First-principles data

Task: estimate the rSCAN result for cubic TmAl₂ [Fd3̄m].
Answer: spin polarization around the Fermi energy -79.35 % and maximum spin magnetic moment on a single atom 1.526 μ_B

Q: What does MGGAC give for tetragonal ErZrBi [P4/nmm]?
A: The spin polarization around the Fermi energy is -67.40 % and the maximum spin magnetic moment on a single atom is 2.585 μ_B.

Task: estimate the MS0 result for VTiMoS6 [P3m1] (on the lattice of WTiMoS6).
Answer: spin polarization around the Fermi energy 3.32 % and maximum spin magnetic moment on a single atom 1.044 μ_B

Q: What does r²SCAN give for Cu2InO4 [I41/a]?
A: The spin polarization around the Fermi energy is 82.64 % and the maximum spin magnetic moment on a single atom is 0.309 μ_B.

Task: estimate the DFT-LDA result for monoclinic VSn₂S₃Te₂Se [Cm].
Answer: spin polarization around the Fermi energy 47.60 % and maximum spin magnetic moment on a single atom 1.003 μ_B

Task: estimate the SOGGA11 result for Ag7Ni2 [I4/mmm] (started as Immm) (remark: doubtful).
Answer: spin polarization around the Fermi energy -50.64 %

Q: What does HSE give for cubic Laves phase PuNi₂ (remark: doubtful)?
A: The spin polarization around the Fermi energy is 80.31 % and the maximum spin magnetic moment on a single atom is 5.145 μ_B.

Task: estimate the GGA-PBEsol result for cubic MnCo₂Pb [Fm3̄m] (+0.75% uniaxial strain along [001]) (remark: doubtful).
Answer: spin polarization around the Fermi energy 47.10 %

Task: estimate the N12 result for Sc4ZrFe5 [P4/mmm] (at 6 GPa) (remark: doubtful).
Answer: spin polarization around the Fermi energy -49.62 %

Q: What does HISS give for PuIn2 [Fd-3m]?
A: The spin polarization around the Fermi energy is 70.50 % and the maximum spin magnetic moment on a single atom is 5.445 μ_B.

Task: estimate the r²SCAN+D3(BJ) result for HfVSe2Te2 [Cm].
Answer: spin polarization around the Fermi energy 52.59 %, shear modulus (VRH average) 18.47 GPa, VRH Young's modulus 46.39 GPa, maximum spin magnetic moment on a single atom 1.638 μ_B and Poisson's ratio (Voigt–Reuss–Hill average) 0.256

Task: estimate the GGA-PBEsol result for tetragonal V₅MoFe₄ [P4/mmm] (remark: doubtful).
Answer: spin polarization around the Fermi energy 47.56 %

Q: What does rVV10 give for trigonal ordered NbReS₀.₅Te₃.₅ [P3m1] (remark: doubtful)?
A: The spin polarization around the Fermi energy is 1.16 %.

Task: estimate the TM result for cubic Mo₄GaTe₄Se₄ [F4̄3m] (+1.5% biaxial strain in the (001) plane) (remark: doubtful: the smearing may have much effect on the result).
Answer: spin polarization around the Fermi energy -11.98 % and maximum spin magnetic moment on a single atom 0.207 μ_B

Q: What does r²SCAN give for hexagonal Mn₄AuC₂As [P6̄m2]?
A: The spin polarization around the Fermi energy is -12.94 %, the shear modulus (VRH average) is 73.62 GPa, the VRH Young's modulus is 187.7 GPa, the elastic tensor component C11 is 258.7 GPa, the elastic tensor component C12 is 116.4 GPa and the elastic tensor component C13 is 84.21 GPa.

Task: estimate the GGA-PBEsol result for orthorhombic La₂CuN₃ [Immm] (-1.2% biaxial strain in the (100) plane) (remark: doubtful).
Answer: spin polarization around the Fermi energy -20.27 %